Calculated properties

[N12-SX] SrCaAuSb (No. 119): cell volume per atom = 28 Å³/atom
[r2SCAN+SOC] Nb3N (No. 167): cell volume per atom = 15 Å³/atom
[MACE-MPA-0 (machine-learned potential)] Hf4W (No. 87): cell volume per atom = 21 Å³/atom
[HSE06+D3(BJ)] ordered Hf0.5Zr0.5S0.75Se1.25 (No. 156), (0001) in-plane biaxial strain of +1.5%: cell volume per atom = 23 Å³/atom
[DFT-r2SCAN] NiAu5Sn6 (No. 148): cell volume per atom = 22 Å³/atom
[DFT-PBEsol] ZrSi2C3 (No. 44), -3% uniaxial deformation along [010]: cell volume per atom = 12 Å³/atom
[r2SCAN+D3(BJ)] YHBrI (No. 186): cell volume per atom = 24 Å³/atom
[DFT-r2SCAN] Cs2GeP2 (No. 72), (100) in-plane biaxial strain of -1.2%: cell volume per atom = 34 Å³/atom